Calculated properties

compound & symmetry & theory & result \\
\hline
Bi$_2$AsN & P4/mmm, No. 123 & PBEsol & calculated bandgap energy 0.00 eV \\
Zn3Si & P63/mmc & HSE06 & frequency of the lowest Γ-point optical mode (negative values denote imaginary frequencies) -48.57 cm^-1 \\